Simulation summary

Crystal  Symmetry  System  Functional  Remark  Surface energy [J/m^2]
(110)-oriented intermetallic NbW₂Mo₄ surface  Fmmm  3.9 Å thick layer  LDA  doubtful: it includes the strain energy of another functional's geometry  3.58
(11-20)-oriented BeCdSSe surface  P3m1  13.3 Å thick layer  HISS  doubtful: it includes the strain energy of another functional's geometry  -0.07
(100)-oriented LaYBC₂ surface  I4mm  11.2 Å thick layer  LDA  doubtful: it includes the strain energy of another functional's geometry  1.57
(11-20)-oriented intermetallic Au₂In₂SnBi surface  R3m  9.3 Å thick layer  vdW-DF3-opt2  doubtful: it includes the strain energy of another functional's geometry  0.62
(100)-oriented intermetallic Pu₂Ni₂Sn surface  P4/mbm  7.0 Å thick layer  r2SCAN  not the ground state; doubtful: it includes the strain energy of another functional's geometry  1.14
(001)-oriented intermetallic CoCu₂Al₄ surface  C2/m  8.0 Å thick layer  PBEsol  -  1.15
(001)-oriented intermetallic Ni₄Cu₄Zn surface  I4/mmm  3.6 Å thick layer  r2SCAN  -  2.08
SrSn₂Se₃ (strontium tin selenide)  P-3m1  (10-10) face, 3.7 Å thick layer  r2SCAN  doubtful: it includes the strain energy of another functional's geometry  0.39